Calculations on orthorhombic Rh<sub>13</sub>Pt<sub>3</sub> (space group Amm2, orthorhombic) with r2SCAN, for the best-conducting or the mean polarisation yield a lowest plasmon energy (best-conducting or mean polarization) of 8.74 eV. Calculations on triclinic Hf<sub>4</sub>ZrC<sub>4</sub> (space group P-1, triclinic) with r2SCAN, for the best-conducting or the mean polarisation (remark: above a zero of ε1 at 0.82 eV that is too damped to count) yield a lowest plasmon energy (best-conducting or mean polarization) of 20.04 eV. Calculations on CrB-type LaGa with r2SCAN, for the best-conducting or the mean polarisation (remark: above a zero of ε1 at 0.31 eV that is too damped to count) yield a lowest plasmon energy (best-conducting or mean polarization) of 12.33 eV. With r2SCAN, for the best-conducting or the mean polarisation, we obtain for CsNa6Hg4 (space group P-6m2) a lowest plasmon energy (best-conducting or mean polarization) of 3.57 eV. Calculations on orthorhombic HoSnBi (space group Cmcm, orthorhombic) with r2SCAN+rVV10, for the best-conducting or the mean polarisation yield a lowest plasmon energy (best-conducting or mean polarization) of 14.29 eV. With r2SCAN, for the best-conducting or the mean polarisation, we obtain for monoclinic Zr<sub>2</sub>Cu<sub>7</sub> (space group C2/m, monoclinic) (remark: above a zero of ε1 at 3.39 eV that is too damped to count) a lowest plasmon energy (best-conducting or mean polarization) of 13.87 eV. Calculations on Cu7In (space group Fm-3m) with r2SCAN, for the best-conducting or the mean polarisation yield a lowest plasmon energy (best-conducting or mean polarization) of 10.42 eV. Calculations on tetragonal La<sub>3</sub>Cr<sub>2</sub>N<sub>6</sub> (space group I4/mmm, tetragonal) with r2SCAN, for the best-conducting or the mean polarisation (remark: above a zero of ε1 at 1.68 eV that is too damped to count) yield a lowest plasmon energy (best-conducting or mean polarization) of 12.65 eV. Calculations on Hf5Ge3N (space group P63/mcm) with r2SCAN, for the best-conducting or the mean polarisation (remark: above a zero of ε1 at 1.39 eV that is too damped to count) yield a lowest plasmon energy (best-conducting or mean polarization) of 18.77 eV. Calculations on rhombohedral Zr<sub>3</sub>TiN<sub>4</sub> (space group R-3m, rhombohedral) with r2SCAN, for the best-conducting or the mean polarisation yield a lowest plasmon energy (best-conducting or mean polarization) of 3.11 eV. Calculations on monoclinic Pt<sub>2</sub>SnBi<sub>3</sub> (space group Pm, monoclinic) with r2SCAN+rVV10, for the best-conducting or the mean polarisation (remark: above a zero of ε1 at 0.90 eV that is too damped to count) yield a lowest plasmon energy (best-conducting or mean polarization) of 15.63 eV. With r2SCAN, for the best-conducting or the mean polarisation, we obtain for hexagonal Ti<sub>5</sub>Sn<sub>3</sub>O (space group P6<sub>3</sub>/mcm, hexagonal) (remark: above a zero of ε1 at 0.84 eV that is too damped to count) a lowest plasmon energy (best-conducting or mean polarization) of 16.06 eV. Calculations on orthorhombic Sc<sub>7</sub>Al<sub>3</sub> (space group Immm, orthorhombic) (wavelength: 800, thickness: 10) with PBEsol, for the best-conducting or the mean polarisation (remark: above a zero of ε1 at 0.58 eV that is too damped to count) yield a lowest plasmon energy (best-conducting or mean polarization) of 13.32 eV. With r2SCAN, for the best-conducting or the mean polarisation, we obtain for orthorhombic Co<sub>2</sub>CuGe<sub>2</sub> (space group Pnma, orthorhombic) (wavelength: 633, thickness: 10) (remark: above a zero of ε1 at 2.41 eV that is too damped to count) a lowest plasmon energy (best-conducting or mean polarization) of 18.13 eV. Calculations on cubic MnNi<sub>6</sub>Ge (space group Fm-3m, cubic) with r2SCAN, for the best-conducting or the mean polarisation (remark: above a zero of ε1 at 0.46 eV that is too damped to count) yield a lowest plasmon energy (best-conducting or mean polarization) of 14.01 eV. With r2SCAN, for the best-conducting or the mean polarisation, we obtain for cubic Y<sub>2</sub>Mo<sub>2</sub>O<sub>7</sub> (space group Fd-3m, cubic) a lowest plasmon energy (best-conducting or mean polarization) of 1.30 eV. With r2SCAN, for the best-conducting or the mean polarisation, we obtain for cubic DyTl<sub>7</sub> (space group Fm-3m, cubic) a lowest plasmon energy (best-conducting or mean polarization) of 10.48 eV. Calculations on hexagonal NaCd<sub>2</sub> (space group P6/mmm, hexagonal) with r2SCAN+rVV10, for the best-conducting or the mean polarisation yield a lowest plasmon energy (best-conducting or mean polarization) of 7.95 eV. Calculations on orthorhombic HfZr<sub>2</sub>C<sub>2</sub> (space group Fddd, orthorhombic) with r2SCAN, for the best-conducting or the mean polarisation (remark: above a zero of ε1 at 0.75 eV that is too damped to count) yield a lowest plasmon energy (best-conducting or mean polarization) of 19.33 eV. With r2SCAN, for the best-conducting or the mean polarisation, we obtain for monoclinic Ti<sub>2</sub>Nb<sub>8</sub>Mo (space group C2/m, monoclinic) (remark: above a zero of ε1 at 3.59 eV that is too damped to count) a lowest plasmon energy (best-conducting or mean polarization) of 10.55 eV. Calculations on hexagonal YRh<sub>2</sub>Si (space group P6<sub>3</sub>/mmc, hexagonal) with r2SCAN, for the best-conducting or the mean polarisation yield a lowest plasmon energy (best-conducting or mean polarization) of 18.47 eV. With r2SCAN, for the best-conducting or the mean polarisation, we obtain for hexagonal Hf<sub>9</sub>W<sub>4</sub>As (space group P6<sub>3</sub>/mmc, hexagonal) (remark: above a zero of ε1 at 0.55 eV that is too damped to count) a lowest plasmon energy (best-conducting or mean polarization) of 20.24 eV. With r2SCAN+rVV10, for the best-conducting or the mean polarisation, we obtain for cubic Sc<sub>2</sub>RhIn (space group Fm-3m, cubic) (remark: above a zero of ε1 at 1.83 eV that is too damped to count) a lowest plasmon energy (best-conducting or mean polarization) of 13.08 eV. Calculations on tetragonal Fe<sub>4</sub>Al<sub>3</sub> (space group I4/mmm, tetragonal) with r2SCAN, for the best-conducting or the mean polarisation (remark: above a zero of ε1 at 1.43 eV that is too damped to count) yield a lowest plasmon energy (best-conducting or mean polarization) of 18.50 eV. With r2SCAN, for the best-conducting or the mean polarisation, we obtain for ThRu2Si2 (space group I4/mmm) (remark: above a zero of ε1 at 1.80 eV that is too damped to count) a lowest plasmon energy (best-conducting or mean polarization) of 16.69 eV. With r2SCAN+rVV10, for the best-conducting or the mean polarisation, we obtain for Heusler TbCu2In (remark: above a zero of ε1 at 1.79 eV that is too damped to count) a lowest plasmon energy (best-conducting or mean polarization) of 12.89 eV. With r2SCAN, for the best-conducting or the mean polarisation, we obtain for orthorhombic chromium monoboride (remark: above a zero of ε1 at 2.40 eV that is too damped to count) a lowest plasmon energy (best-conducting or mean polarization) of 10.52 eV. Calculations on CaCu2Ga2 (space group P4/nmm) with r2SCAN, for the best-conducting or the mean polarisation (remark: above a zero of ε1 at 3.74 eV that is too damped to count) yield a lowest plasmon energy (best-conducting or mean polarization) of 13.20 eV. Calculations on CaRhBi2 (space group Cmcm) with r2SCAN, for the best-conducting or the mean polarisation (remark: above a zero of ε1 at 1.58 eV that is too damped to count) yield a lowest plasmon energy (best-conducting or mean polarization) of 13.47 eV. Calculations on orthorhombic Hg<sub>5</sub>Pb (space group Pmmn, orthorhombic) with r2SCAN+rVV10, for the best-conducting or the mean polarisation yield a lowest plasmon energy (best-conducting or mean polarization) of 9.36 eV. Calculations on L21 Ni<sub>2</sub>TaAl with r2SCAN, for the best-conducting or the mean polarisation (remark: above a zero of ε1 at 1.52 eV that is too damped to count) yield a lowest plasmon energy (best-conducting or mean polarization) of 16.78 eV. With r2SCAN, for the best-conducting or the mean polarisation, we obtain for tetragonal CaZnBi<sub>2</sub> (space group P4/nmm, tetragonal) (remark: above a zero of ε1 at 1.60 eV that is too damped to count) a lowest plasmon energy (best-conducting or mean polarization) of 12.68 eV.